Lu3Co4B14 (Cmmm) was studied in DFT (r2SCAN), where its theoretical E$_{g}$ equals 0.00 eV.
Within DFT (PBE), Sn$_{3}$Ir$_{2}$Se$_{3}$ (R$\bar{3}$, rhombohedral) is found to have a magnetic moment of 0.00 μ_B/atom.
NpCoGa$_{5}$ (P4/mmm, tetragonal) was studied in DFT (PBEsol), where its maximum on-site magnetic moment equals 3.32 Bohr magnetons, its volume magnetization μ$_{0M}$ equals 0.00 T, its magnitude of the spin polarization at the Fermi level equals 0.0 % and its energy by which FM order is favored over the best competing order equals -260 meV per magnetic atom.
Co3ZnC (Pm-3m) was studied in DFT (r2SCAN), where its mass per unit volume equals 8.17 g/cm³.
Within r2SCAN+rVV10, RaCuSi$_{2}$O$_{6}$ (P4/mmm, tetragonal) is found to have a mass per unit volume of 5.10 g/cm³, an E$_{compound}$ − E$_{competing}$ phases of 15 meV/atom and an atomisation energy per atom of 5.95 eV per atom.
Within r2SCAN+rVV10, Bi$_{2}$HgSe$_{4}$ (C2/m, monoclinic) is found to have a mass per unit volume of 7.08 g/cm³ and an atomisation energy per atom of 2.72 eV per atom.
NaIrPtP$_{2}$ (P3$_{1}$21, trigonal) was studied in DFT (PBE), where its volume per atom equals 18.7 Å^3/atom.
Rb$_{4}$OBr$_{2}$ (I4/mmm, tetragonal) (temperature: 300, carriers: electrons, doping: 19) was studied in phonons at Γ and the response to a field (r2SCAN+rVV10), where its total (electronic + ionic) dielectric constant passed to AMSET equals 8.9 and its effective PO phonon energy ħω_PO equals 18 meV.
Within DFT (r2SCAN), Gd$_{15}$YO$_{20}$Se$_{4}$ (Pm, monoclinic) is found to have a volume per atom of 16.0 Å^3/atom.
TlAgSe (Pnma, orthorhombic) was studied in HSEsol, where its magnetic moment equals 0.00 μ_B/atom.
Within DFT (PBE), Cs$_{3}$VS$_{4}$ (I$\bar{4}$3m, cubic) is found to have a theoretical E$_{g}$ of 1.81 eV.
Within DFT (r2SCAN), WPt$_{2}$ (Immm, orthorhombic) is found to have a G of 148 GPa and a tensile modulus of 384 GPa.
Mg3Pt5O12 (Pmmm) (no spin) was studied in DFT (r2SCAN), where its mass per unit volume equals 9.24 g/cm³ and its atomisation energy per atom equals 4.68 eV per atom.
Re4CoOsIr2 (Amm2) was studied in DFT (r2SCAN), where its G equals 219.4 GPa and its tensile modulus equals 550 GPa.
BaIrSi3 (I4mm) was studied in DFT (r2SCAN), where its mass per unit volume equals 7.09 g/cm³, its atomisation energy per atom equals 5.19 eV per atom and its DOS(E$_{F}$) equals 0.34 per eV per atom.
antiperovskite Sc$_{3}$InB was studied in DFT (r2SCAN), where its bulk modulus B equals 83 GPa.
K$_{3}$Au$_{4}$ (R$\bar{3}$m, rhombohedral) (compare: mixture) was studied in RPBE against the same mixture, where its RPBE energy relative to the mixture of competing phases equals 26 meV/atom.
LiAl(CN$_{2}$)$_{2}$ (Pbcn, orthorhombic) was studied in DFT (r2SCAN), where its volume per atom equals 9.9 Å^3/atom.
Y4Mg2Se3S5 (R3m) was studied in DFT (r2SCAN), where its theoretical lowest direct bandgap equals 2.03 eV.
Ca2RuRhIn2 (P21/m) (no spin) was studied in DFT (r2SCAN), where its theoretical E$_{g}$ equals 0.00 eV.
Within r2SCAN+rVV10, CsBe2As2 (I4/mmm) is found to have a mass per unit volume of 4.70 g/cm³, an E$_{compound}$ − E$_{competing}$ phases of 29 meV/atom, an atomisation energy per atom of 3.35 eV per atom and a DOS(E$_{F}$) of 0.18 per eV per atom.
rubidium polyphosphate (Cmcm, orthorhombic) was studied in hybrid DFT (HSE06), where its theoretical E$_{g}$ equals 6.36 eV.
Within DFT (r2SCAN), U$_{3}$B$_{2}$N$_{2}$ (R$\bar{3}$m, rhombohedral) is found to have a mass per unit volume of 13.98 g/cm³, an E$_{compound}$ − E$_{competing}$ phases of 78 meV/atom, an atomisation energy per atom of 6.52 eV per atom and a DOS(E$_{F}$) of 0.96 per eV per atom.
Cs$_{7}$Cu$_{2}$Cl$_{11}$ (P$\bar{1}$, triclinic) (element: Cu) was studied in PBEsol+U+V, where its average Hubbard interaction ⟨U⟩ by the linear-response (LR) method equals 8.08 eV, its average metal–ligand intersite Hubbard V from linear response equals 0.13 eV and its PBEsol+U+V d-orbital weight at the VBM equals 1 %.